DFT results

unsupported ultrathin film of rutile-phase TiO2 (P42/mnm) consisting of 6 cation planes parallel to (110), 2×1 cell, bare, doped with 1 La for Ti and 1 interstitial H per 38 Å² cell, dopants in the middle layers by PBEsol on r²SCAN+rVV10 geometries (remark: not checked against measurements) => solution energy (taking up hexagonal La2O3 and H2O and giving off rutile TiO2) 1.294 eV per La, magnitude of the dopant-induced change in the vacuum potential step across the slab 1.73 eV
a free-standing (111) film of 6 cation layers cut from monoclinic (P21/c) ZrO2, bare, doped with 1 La for Zr and 1 interstitial H per 49 Å² cell, dopants in the second cation layer by PBEsol on r²SCAN+rVV10 geometries (remark: not checked against measurements) => solution energy E_sol referenced to h-La2O3, H2O and m-ZrO2 -0.111 eV per La, change in vacuum-level offset upon doping (face nearer the dopants minus far face) 0.02 eV